According to DFT (PBE), Mg₆S₅Se (No. 156) has a mass per unit volume of 2.252 g/cm3, a mean NN distance of 2.474 Å, a unit-cell edge length a of 4.066 Å, a unit-cell parameter c of 19.83 Å and a mean distance between the magnesium site and the 4 closest atoms of 2.487 Å. At the DFT (PBEsol) level, rock-salt GeS (No. 225) shows a mass per unit volume of 4.576 g/cm3, a mean NN distance of 2.668 Å, a unit-cell edge length a of 5.336 Å and a mean distance between the sulfur site and the 6 closest atoms of 2.668 Å. Measurements on GeS (amorphous) find a density of 3.31 g/cm³ (red-brown form, specific gravity). At the DFT (PBEsol) level, Li₃Pd (No. 221) shows a mass per unit volume of 3.715 g/cm3, a mean NN distance of 2.719 Å, a unit-cell edge length a of 3.846 Å and a mean distance between the lithium site and the 12 closest atoms of 2.719 Å. According to rev-vdW-DF2, Hf₂SSe₂Te (No. 156) has a mass per unit volume of 7.395 g/cm3, a mean NN distance of 2.680 Å, a unit-cell edge length a of 3.646 Å, a unit-cell parameter c of 13.16 Å and a mean distance between the hafnium site and the 6 closest atoms of 2.714 Å. According to DFT (PBEsol), LiPt₂Fe (No. 123) (remark: not the ground state) has a mass per unit volume of 14.21 g/cm3, a mean NN distance of 2.605 Å, a unit-cell edge length a of 3.944 Å, a unit-cell parameter c of 3.404 Å and a mean distance between the lithium site and the 12 closest atoms of 2.666 Å. According to DFT (PBE), In₃PAs₂ (No. 119) has a mass per unit volume of 5.097 g/cm3, a mean NN distance of 2.636 Å, a unit-cell edge length a of 4.324 Å, a unit-cell parameter c of 18.30 Å and a mean distance between the indium site and the 4 closest atoms of 2.646 Å. At the DFT (PBEsol) level, Ga₃AlO₆ (No. 8) shows a mass per unit volume of 5.389 g/cm3, a mean NN distance of 1.857 Å, a unit-cell edge length a of 12.15 Å, a b of 3.006 Å, a unit-cell parameter c of 5.774 Å and a ∠(a, c) of the conventional cell of 104.0 deg. According to DFT (PBE), AlGaN₂ (No. 156) has a mass per unit volume of 4.623 g/cm3, a mean NN distance of 1.922 Å, a unit-cell edge length a of 3.172 Å, a unit-cell parameter c of 5.143 Å and a min. NN distance for Ga of 1.951 Å. According to PBE+D3(BJ), SiSSe (No. 156) has a mass per unit volume of 3.994 g/cm3, a mean NN distance of 2.371 Å, a unit-cell edge length a of 3.371 Å, a unit-cell parameter c of 5.877 Å and a mean distance between the silicon site and the 6 closest atoms of 2.386 Å. In the lab, SiSSe (phase not stated) shows a density of 2.67 g/cm³ (orthorhombic, shock-synthesised, X-ray density). At the DFT (PBE) level, TaNb2C3 (C2/c) shows a mass per unit volume of 9.908 g/cm3, a mean NN distance of 2.233 Å, a unit-cell edge length a of 5.487 Å, a b of 9.508 Å, a unit-cell parameter c of 5.489 Å and a ∠(a, c) of the conventional cell of 109.4 deg. At the DFT (PBE) level, Sr₂K₅P₃ (No. 69) shows a mass per unit volume of 2.244 g/cm3, a mean NN distance of 3.317 Å, a unit-cell edge length a of 7.532 Å, a b of 7.583 Å, a unit-cell parameter c of 24.03 Å and an average first-shell bond length around the P site of 3.410 Å. According to PBE+D3(BJ), ZnPbNCl (No. 156) has a mass per unit volume of 5.919 g/cm3, a mean NN distance of 2.126 Å, a unit-cell edge length a of 3.583 Å, a unit-cell parameter c of 8.125 Å and a mean distance between the lead site and the 3 closest atoms of 2.345 Å.